Simulation summary

tetragonal YRuAl$_{5}$ (space group P4/mmm, No. 123) by r2SCAN meta-GGA -> spectral extent of optical hyperbolicity 0.00 eV, avg. Im ε$_{inter}$ for λ from 800 to 2500 nm 26
Ni10Ga6B (space group P-31m) by r2SCAN meta-GGA -> spectral reflectance R(λ) at 450 nm 41 %, spectral reflectance R(λ) at 550 nm 47 %, spectral reflectance R(λ) at 633 nm 51 %, spectral reflectance R(λ) at 650 nm 52 %
Mg4CuIn (space group C2/c) by r2SCAN meta-GGA -> ħω_p 5.45 eV, RMS Fermi velocity 8.44 ×10⁵ m/s, product of resistivity and mean free path 15.2 ×10⁻¹⁶ Ω m², minimum plasma frequency 4.96 eV, ω$_{p}$,max 5.83 eV, resistivity × MFP along the best axis 13.7 ×10⁻¹⁶ Ω m²
orthorhombic Ca$_{2}$Pt$_{4}$Zn$_{3}$ (space group Cmce, No. 64) by r2SCAN meta-GGA -> Ca 3d contribution to N(E$_{F}$) in states per eV per Ca atom 0.24, Pt 5d contribution to N(E$_{F}$) in states per eV per Pt atom 0.19, Zn 3d contribution to N(E$_{F}$) in states per eV per Zn atom 0.009
monoclinic PbFe(TeO$_{3}$)$_{2}$ (space group C2/c, No. 15) by r²SCAN+U+rVV10 shifted to the HSE06 gap -> index of refraction at 34° to the a-axis for a wavelength of 589 nm 2.15, refractive index for 589 nm light polarised parallel to the b-axis 2.22, refractive index at 589 nm at 42° to the c axis 2.24
tetragonal TiPd$_{2}$ (space group I4/mmm, No. 139) by r2SCAN meta-GGA -> nearest-neighbour bond length d(Ti–Pd) 2.67 Å
tetragonal YCuTe$_{2}$ (space group P$\bar{4}$2$_{1}$m, No. 113) by r²SCAN+rVV10 -> average Y Bader charge 1.84 e, average Cu Bader charge 0.24 e, average Te Bader charge -1.04 e
orthorhombic LaY$_{2}$Pt$_{2}$AgIn$_{3}$ (space group Amm2, No. 38) by r2SCAN meta-GGA -> absorption cross section per unit volume of a small sphere in water from 400 to 700 nm 16 μm²/μm³, absorption cross section per unit volume of a small sphere in water from 700 to 1350 nm 4.6 μm²/μm³
rhombohedral MgAg$_{3}$Au$_{2}$ (space group R32, No. 155) by r2SCAN meta-GGA -> unscreened free-electron (Drude) plasma energy 7.31 eV, plasmonic quality factor −ε$_{1}$/ε$_{2}$ at 633 nm 2.7, solar absorptivity of the opaque material 17 %, luminous transmittance of a 10 nm thick film 41 %, spectral extent of optical hyperbolicity 0.00 eV, avg. Im ε$_{inter}$ for λ from 800 to 2500 nm 35
trigonal Cs$_{2}$SnAs$_{2}$S$_{6}$ (space group P$\bar{3}$m1, No. 164) by r²SCAN+rVV10 -> main component V$_{zz}$ of the EFG tensor at Cs -0.94 ×10²¹ V/m², Cs-site field-gradient asymmetry parameter 0.00, size of the Cs NMR quadrupolar coupling C$_{Q}$ 0.078 MHz, highest zero-field quadrupole resonance frequency of the Cs nuclei 0.017 MHz, main component V$_{zz}$ of the EFG tensor at Sn -1.62 ×10²¹ V/m², Sn-site field-gradient asymmetry parameter 0.00
Ti4MoIr5 (space group P4/mmm) by r2SCAN meta-GGA -> nearest-neighbour bond length d(Ti–Ir) 2.69 Å, nearest-neighbour bond length d(Mo–Ir) 2.77 Å
Rb2KMnH6 (space group Fm-3m) by r²SCAN shifted to the HSE06 gap -> static refractive index n(0) 1.71, clamped-ion dielectric permittivity ε(∞) 2.91, RI at 589 nm 1.74, energy at which direct absorption first reaches 1 per micrometre 2.80 eV, theoretical energy difference ΔE (absorption onset minus band gap) 0.55 eV, energy at which direct absorption first reaches 10 per micrometre 5.81 eV